First-principles data

Ti2AlC in P63/mmc, Zr migration by the vacancy mechanism, on Al's site, paired with a vacancy of Al | RPBE on r2SCAN geometries (remark: not checked against measurements; an upper bound; activation energies built on it missed their lab check) | migration barrier within the (001) plane: 0.86 eV | peak energy of the highest impurity–vacancy exchange step, measured from the most strongly bound impurity–vacancy pair: 0.54 eV
tantalum mononitride in P-6m2, no. 187, vacancy-mediated migration of Fe, N-site substitutional–vacancy pair, vacancy also on the N site | optB86b-vdW on r2SCAN geometries (remark: not checked against measurements; a lower path may be missing; activation energies built on it missed their lab check) | migration barrier within the (001) plane: 3.93 eV | upper limit on the migration energy for diffusion in all three dimensions: 6.08 eV | peak energy of the highest impurity–vacancy exchange step, measured from the most strongly bound impurity–vacancy pair: 2.49 eV
titanium disilicide in Cmcm, no. 63, Si vacancy migration, self-diffusion, a the shortest and b the longest axis | PBEsol on r2SCAN geometries (remark: not checked against measurements; activation energies built on it missed their lab check) | migration barrier within the (010) plane: 0.71 eV | upper limit on the migration energy for diffusion in all three dimensions: 1.70 eV
niobium diboride in P6/mmm, no. 191, vacancy-mediated migration of Cr, Nb-site substitutional–vacancy pair, vacancy also on the Nb site | optB86b-vdW on r2SCAN geometries (remark: not checked against measurements; activation energies built on it missed their lab check) | migration barrier within the (001) plane: 5.16 eV | upper limit on the migration energy for diffusion in all three dimensions: 8.11 eV | peak energy of the highest impurity–vacancy exchange step, measured from the most strongly bound impurity–vacancy pair: 2.94 eV
hafnium monocarbide in Fm-3m, no. 225, interstitial Re diffusion | PBEsol on r2SCAN geometries (remark: not checked against measurements) | barrier to long-range 3D migration: 0.49 eV | dissolution energy of Re at the rate-limiting saddle point (reference: bulk rhenium): 10.63 eV
NiAl in Pm-3m, V migration by the vacancy mechanism, on Al's site, paired with a vacancy of Al | RPBE on r2SCAN geometries (remark: not checked against measurements; activation energies built on it missed their lab check) | barrier to long-range 3D migration: 2.02 eV | peak energy of the highest impurity–vacancy exchange step, measured from the most strongly bound impurity–vacancy pair: 2.02 eV
Ni2Si in Pnma, Ir migration by the interstitial mechanism, axes b < a < c | optB86b-vdW on r2SCAN geometries (remark: not checked against measurements; the whole cell distorts, so it may depend on the cell's size) | migration barrier Em (∥ [010]): 1.70 eV | barrier to long-range 3D migration: 1.79 eV | dissolution energy of Ir at the rate-limiting saddle point (reference: bulk iridium): 4.59 eV
molybdenum mononitride in Pnma, no. 62, vacancy-mediated migration of Li, replacing molybdenum, paired with a molybdenum vacancy, with b < c < a | RPBE on r2SCAN geometries (remark: not checked against measurements; the perfect host can distort, which makes this less sure; a structure wasn't relaxed in its final electronic state; activation energies built on it missed their lab check) | migration barrier Em (∥ [010]): 2.45 eV | upper bound on Em for in-plane migration in (100): 2.62 eV | upper limit on the migration energy for diffusion in all three dimensions: 3.24 eV | peak energy of the highest impurity–vacancy exchange step, measured from the most strongly bound impurity–vacancy pair: 0.88 eV